Crystal  Space group  System  Method  Remark  Result
hexagonal intermetallic SrPtGa  P63/mmc  -  DFT (r2SCAN)  -  lattice parameter a 4.321 Å; cell length c 8.960 Å
triclinic As14Be2Te19  P1  dopants on nearby sites  rVV10  doubtful: the cells may differ in a second way, such as a distortion that only some of them made, so their differences needn't come from the stated change  pair interaction energy E_int (negative values indicate attraction) -2.018 eV
TaWAs2  Pmn21  -  DFT (r2SCAN)  -  average DOS within approximately ±0.4 eV of the Fermi level 0.382 states/eV per atom; formation energy referenced to the Pnma phases of WAs and TaAs -18.93 meV per atom
monoclinic titanium aluminum antimonide Ti4AlSb  C2/m  -  MACE-MPA-0 (machine-learned potential)  -  B0 121 GPa
rhombohedral gallium telluride Ga7Te10  R32  vanadium-on-tellurium substitution (site 4 of 5), on 1 of 20 sublattice sites  DFT (LDA)  -  total spin moment per cell 3 Bohr magnetons; max. atomic spin moment ms 2.188 Bohr magnetons
Na2MgIrO4  P2/m  N substituting for O (6-fold site), 6.25% N  hybrid DFT (HSE06)  -  total spin moment per cell 5 Bohr magnetons; max. atomic spin moment ms 0.759 Bohr magnetons
AuInBi  P63mc  -  DFT (r2SCAN)  -  B0 58 GPa
Ag2In3Bi  Fmm2  (110) surface, 4.9 Å film  SevenNet-l3i5 (machine-learned potential)  -  surface energy σ 0.41 J m⁻²
orthorhombic intermetallic CoNi3Cu4  Cmm2  neutral copper antisite on the cobalt site, periodic cell with 32 atoms  DFT (r2SCAN)  -  average outward relaxation of the first-neighbor shell around the defect 0.002 Å; maximum host-atom displacement Δr_max 0.048 Å
cubic intermetallic MgIrRhAl  F-43m  neutral vacancy on the magnesium sublattice, 32-atom cell, chemical potentials of the pure elements  DFT (LDA)  doubtful: it includes the strain energy of another functional's geometry  energy of formation 3.41 eV
C40 chromium disilicide  P6222  tungsten-on-chromium substitution, on 1 of 9 sublattice sites  SevenNet-0 (machine-learned potential)  -  substitution energy E_sub 0.22 eV
monoclinic calcium yttrium hafnium phosphide CaY2HfP4  P2/m  neutral vacancy on the calcium sublattice, periodic cell with 32 atoms  DFT (PBEsol)  -  average DOS within approximately ±0.4 eV of the Fermi level 0.304 states/eV per atom